We ran DFT (PBEsol) on Fe2Ni in Immm and found that its volume per atom is 11.0 Å^3/atom. When rhombohedral Zn₅Cd₃Te₈ in No. 160 is calculated with hybrid DFT (HSE06), the computed smallest direct gap is 1.669 eV.